DFT results

gallium arsenide, phosphorus-for-gallium substitution, charge +1, spin 1/2, about C3v symmetry, nucleus: As with 4 Ga at 2.45 Å, 7.99 Å from the atom with the most spin, mean of 6 alike | DFT-HSE06 (remark: rough, as it's sensitive to the k-mesh; the isotropic part lacks core polarization; in a test radical the isotropic part was over 25% off the all-electron value) | Fermi contact hyperfine constant of ⁷⁵As 18.9 MHz | ⁷⁵As anisotropic HFCC (A∥ − A_iso)/2 0.47 MHz